At the PBEsol level, NbWRhAl (space group P4mm) shows a theoretical band gap of 0.00 eV.

According to r²SCAN, orthorhombic YScCu2Si2 (space group Imm2, No. 44) has an average distance from Sc to its 12 nearest neighbors of 2.957 Å.

According to PBEsol, trigonal Mo5W4 (space group P-3m1, No. 164) (remark: without LO-TO splitting) has a highest phonon wavenumber at q = 0 (without LO–TO splitting) of 254 cm-1.

According to PBEsol, orthorhombic La2AuAg3 (space group Pmm2, No. 25) has a ΔEf of -0.41 eV atom⁻¹.

At the r²SCAN level, orthorhombic Ru2Ni2Co (space group Immm, No. 71) shows a ρ_calc of 10.64 g cm⁻³, a mean NN distance of 2.547 Å, a lattice parameter along the a axis of 2.584 Å, a cell parameter along the b axis of 3.572 Å, a c-axis lattice parameter of 12.80 Å and a mean distance d_avg of the 12 nearest atoms from the Ni site of 2.555 Å.

According to WC+SOC, Ti3Zn2Ga (space group P4/mmm) (+1.5% biaxial strain in the (001) plane, other dimensions held) has a density of states N(E) averaged over approximately EF ± 0.2 eV of 1.001 states/eV per atom.

At the r²SCAN level, ScInN2 (space group P-4m2) (-0.75% uniaxial strain along [001]) shows a theoretical smallest direct gap of 2.293 eV.

At the r²SCAN level, trigonal CsLiTeCl6 (space group P312, No. 149) (under 2 GPa pressure) (remark: without LO-TO splitting) shows a highest phonon wavenumber at q = 0 (without LO–TO splitting) of 328 cm-1.

At the PBEsol level, YVOSe2 (space group C2/m) (at 10 GPa) shows a frequency of the lowest Γ-point optical mode (negative values denote imaginary frequencies) of 89.36 cm-1.

According to vdW-DF2, rhombohedral SrCaO2 (space group R-3m, No. 166) has a ΔEf of -3.26 eV atom⁻¹.

According to PBEsol, ZrAlC2 (space group P4/mmm) (remark: without LO-TO splitting) has a highest phonon wavenumber at q = 0 (without LO–TO splitting) of 657 cm-1.

According to LDA, Ti2ZrNi (space group P4/mmm) has a density of states N(E) averaged over approximately EF ± 0.2 eV of 0.915 states/eV per atom and an average vF of 2.884 10⁵ m/s.

At the PBEsol level, cubic InVO4 (space group F-43m, No. 216) shows a theoretical band gap of 3.77 eV.

At the r²SCAN level, hexagonal Mg2CoSn (space group P63/mmc, No. 194) shows a ΔEf of -0.04 eV atom⁻¹.

According to r²SCAN, monoclinic Ag2ZnIn2Se4S (space group Cm, No. 8) (remark: without LO-TO splitting) has a highest phonon wavenumber at q = 0 (without LO–TO splitting) of 328 cm-1.

According to vdW-DF-cx, triclinic Mn3V2O8 (space group P-1, No. 2) (at the lattice parameters of Zn3V2O8) has a net magnetic moment μ of 1.15 μB/atom.

According to PBEsol, Hf2RhPt3 (space group P4mm) (on the lattice of Hf2RhAu3) (remark: without LO-TO splitting) has a highest phonon wavenumber at q = 0 (without LO–TO splitting) of 155 cm-1.

At the MACE-MPA-0 (machine-learned potential) level, Ca2Al2Se5 (space group Ima2) shows a G_Hill of 20.79 GPa, an E_VRH of 54.66 GPa, an isotropic Poisson ratio (VRH) of 0.315, a polycrystalline longitudinal elastic wave velocity vl of 4.443 km/s, a transverse acoustic velocity vT in polycrystalline form of 2.310 km/s and a θD from the mean sound velocity of 263.1 K.

At the LDA level, SrCa2O3 (space group P-3m1) shows an elastic stiffness coefficient c13 of 72.52 GPa, an elastic stiffness coefficient c33 of 216.5 GPa, an elastic stiffness coefficient c44 of 83.63 GPa, an isotropic Poisson ratio (VRH) of 0.235, a polycrystalline longitudinal elastic wave velocity vl of 7.215 km/s and a transverse acoustic velocity vT in polycrystalline form of 4.246 km/s.

According to HSE06, tetragonal Y2IrSi2 (space group P4/mbm, No. 127) has a density of states N(E) averaged over approximately EF ± 0.2 eV of 0.397 states/eV per atom.

According to PBEsol, Ba2Ag3Ga (space group Pmm2) has a ΔEf of -0.28 eV atom⁻¹.

According to PET-MAD-S 1.6+D3(BJ) (machine-learned potential), trigonal BaTaBiO6 (space group P312, No. 149) has an elastic stiffness coefficient c44 of 30.59 GPa, an isotropic Poisson ratio (VRH) of 0.328, a polycrystalline longitudinal elastic wave velocity vl of 4.325 km/s, a transverse acoustic velocity vT in polycrystalline form of 2.189 km/s and a θD from the mean sound velocity of 287.4 K.

According to PBEsol, orthorhombic Nb2Co3NiSi4 (space group C222, No. 21) has a formation energy referenced to the I4/mmm phases of NbNi2Si2 and NbCo2Si2 of 8.388 meV per atom, an isotropic Poisson ratio (VRH) of 0.294, a polycrystalline longitudinal elastic wave velocity vl of 7.107 km/s, a transverse acoustic velocity vT in polycrystalline form of 3.836 km/s and a θD from the mean sound velocity of 548.9 K.

According to PBEsol, RbNaMg2As2 (space group P4mm) has a bulk modulus B of 23 GPa.